The (100) surface of CdZnS2 in P-4m2 (13.8 Å film) was studied in HSE06, where its calculated electronic band gap equals 2.74 eV. Within PBEsol, hexagonal InPdPtLa in P6_3mc, #186 is found to have a DOS within ~0.2 eV of EF of 0.516 states/eV per atom, a VRH shear modulus G of 36.07 GPa, a polycrystalline Young's modulus (Hill) of 97.28 GPa, an elastic constant C11 of 167.5 GPa, an elastic constant C12 of 101.4 GPa and an elastic constant C13 of 74.03 GPa. Within rev-vdW-DF2, Sn2SiGe3 in I-4m2 is found to have a DOS within ~0.4 eV of EF of 0.072 states/eV per atom. Within vdW-DF-cx, a (001) slab of orthorhombic HfIn2O5 in Cmcm, #63 (16.1 Å thick film) is found to have an ionization potential of 6.02 eV. Within DD-r²SCANH, rhombohedral TaTl3S3Se in R3m, #160 is found to have a calculated largest energy gap near the Fermi level of 3.396 eV and a calculated E_LUMO − E_HOMO of 3.396 eV. Tl2Pd3Se4 in Fmmm was studied in PET-OMat-S (machine-learned potential) (remark: without LO-TO splitting), where its highest phonon wavenumber at q = 0 (without LO–TO splitting) equals 241 cm⁻¹. Within PBEsol, an Al substitutional on Ni in rhombohedral NiLaO3 (1 out of 8) is found to have a DOS within ~0.4 eV of EF of 0.317 states/eV per atom, a spin polarization P close to the Fermi level of -7.89 %, a net spin magnetic moment per cell of 1.558 μB and a largest single-site spin moment (m_max) of 0.188 μB. Within optPBE-vdW, a Nb substitutional on Ti in monoclinic TiBaS4 in C2/c, #15 (1 out of 8) (remark: doubtful) is found to have a calculated largest energy gap near the Fermi level of 1.060 eV. A Sc substitutional on Y in hexagonal Al3MnY3Si2 in P-62m, #189 (1 out of 9) was studied in rVV10 (remark: not the ground state; doubtful: it includes the strain energy of another functional's geometry), where its energy of substitution equals 0.14 eV. Within PET-OMAD-S (machine-learned potential), monoclinic WMo2La3N6 in C2/m, #12 is found to have an aggregate shear-wave velocity VS of 2.914 km s⁻¹ and a Debye temperature from elastic constants of 397.6 K. Within optPBE-vdW, a Se substitutional on P in orthorhombic SnZnPSb in I2_12_12_1, #24 (1 out of 8) is found to have an energy of substitution of -0.24 eV. A Pb substitutional on Bi in cubic BiLiCs2Cl6 in Fm-3m, #225 (1 out of 4) was studied in PBEsol, where its energy of substitution equals 0.93 eV.